Formula  Symmetry  Method  Result  measured
Li3AlSb2  Ibam  r2SCAN+rVV10  density 3.73 g/cm3; energy relative to the most stable decomposition products 33 meV/atom; cohesive energy E_c 2.92 eV/atom  -
CaPd2P2  I4/mmm, No. 139  DFT (r2SCAN)  density 6.28 g/cm3; energy relative to the most stable decomposition products -3 meV/atom; cohesive energy E_c 4.34 eV/atom; D(E_F) 0.35 per eV per atom  -
Li2SiO3  Ama2, No. 40  r2SCAN+rVV10  density 2.12 g/cm3; cohesive energy E_c 5.41 eV/atom  Li2SiO3 (Cmc21): density = 2.52 g/cm³
PbCl2-type EuCl2  -  r2SCAN+rVV10  density 5.03 g/cm3; cohesive energy E_c 4.51 eV/atom  density = 4.9 g/cm³ (PbCl2 type, 298 K, X-ray diffraction)
K2NiP  Cmcm, No. 63  DFT (r2SCAN)  density 2.74 g/cm3; cohesive energy E_c 2.77 eV/atom; D(E_F) 0.27 per eV per atom  -
NdNi4In  F-43m, No. 216  DFT (r2SCAN)  density 9.25 g/cm3; energy relative to the most stable decomposition products 18 meV/atom; D(E_F) 0.60 per eV per atom  -
Tl3SbTe3  R3m, No. 160  r2SCAN+rVV10  density 7.48 g/cm3; energy relative to the most stable decomposition products 47 meV/atom; cohesive energy E_c 2.73 eV/atom  -
NaBa2Bi3  I4mm, No. 107  r2SCAN+rVV10  density 7.14 g/cm3; energy relative to the most stable decomposition products 125 meV/atom; cohesive energy E_c 2.98 eV/atom; D(E_F) 0.48 per eV per atom  -
Se2Cl2  Aea2, No. 41  r2SCAN+D4  density 2.78 g/cm3; energy relative to the most stable decomposition products 79 meV/atom  -
LiMgCuSi2  R3m, No. 160  DFT-PBE  density 3.06 g/cm3; energy relative to the most stable decomposition products 140 meV/atom; cohesive energy E_c 3.21 eV/atom; D(E_F) 0.37 per eV per atom  -
Sc2CrO6  C2/c, No. 15  DFT (r2SCAN)  density 3.91 g/cm3; cohesive energy E_c 6.01 eV/atom  -
LiAgC2  P-6m2, No. 187  r2SCAN+D4  density 3.59 g/cm3; energy relative to the most stable decomposition products 446 meV/atom  -
PtHgBi2  P4/mmm, No. 123  r2SCAN+rVV10  density 13.54 g/cm3; cohesive energy E_c 3.03 eV/atom; D(E_F) 0.39 per eV per atom  -
Pb2GeF6  P31m, No. 157  DFT (r2SCAN)  density 6.92 g/cm3; energy relative to the most stable decomposition products 73 meV/atom; cohesive energy E_c 4.04 eV/atom  -
NaLaHgSe3  R3m, No. 160  r2SCAN+rVV10  density 5.82 g/cm3; energy relative to the most stable decomposition products 48 meV/atom; cohesive energy E_c 3.75 eV/atom  -
Y(NH2)3  P2_1/c, No. 14  r2SCAN+D3  density 2.13 g/cm3; energy relative to the most stable decomposition products 15 meV/atom  -
BaGaSbO  P63mc  DFT (r2SCAN)  density 5.48 g/cm3; energy relative to the most stable decomposition products -62 meV/atom; cohesive energy E_c 4.23 eV/atom  -
Ag2MnZrS4  Pm  r2SCAN+rVV10  density 4.98 g/cm3; energy relative to the most stable decomposition products 27 meV/atom; cohesive energy E_c 4.48 eV/atom  -
CoRh2Sn3  Amm2, No. 38  DFT (r2SCAN)  density 9.25 g/cm3; energy relative to the most stable decomposition products 79 meV/atom; cohesive energy E_c 4.52 eV/atom; D(E_F) 0.26 per eV per atom  -
ZrMoSi  Pnma  DFT (r2SCAN)  density 7.07 g/cm3; cohesive energy E_c 6.09 eV/atom; D(E_F) 0.42 per eV per atom  -
Mg2P2Se6  P2, No. 3  r2SCAN+rVV10  density 4.09 g/cm3; cohesive energy E_c 3.37 eV/atom  -
CsSb2Br5Cl2  Fmm2  r2SCAN+rVV10  density 4.00 g/cm3; cohesive energy E_c 2.69 eV/atom  -
AgMgF3  R-3c, No. 167  r2SCAN+rVV10  density 5.35 g/cm3; energy relative to the most stable decomposition products -16 meV/atom; cohesive energy E_c 4.33 eV/atom  -
CsCuBr2  P4/nmm, No. 129  r2SCAN+rVV10  density 4.83 g/cm3; energy relative to the most stable decomposition products 49 meV/atom; cohesive energy E_c 3.14 eV/atom  -